crystal, space group, method, remark, energy relative to the fluorite structure [meV/atom]
cotunnite-type ZrO₂, "Pnma, No. 62", DFT (PBE), -, 40.62
tetragonal ThO₂, "I4₁/amd, No. 141", DFT (PBEsol), -, 267.2
rutile HfO₂, -, DFT (LDA), doubtful: it includes the strain energy of another functional's geometry, 23.80
cotunnite-type CaF₂, -, DFT (r2SCAN), doubtful: it includes the strain energy of another functional's geometry, 34.77